According to r2SCAN meta-GGA, CaNiSnN<sub>2</sub> in No. 11 has a ΔE<sub>f</sub> of -0.42 eV per atom.